At the GGA-PBEsol level, TaVP₂ (Imm2, No. 44) shows a ΔH_f of -0.95 eV per atom. According to PBE+D3(BJ), the (110) face of zinc-blende AlP (9.7 Å slab) has an IP of 5.72 eV.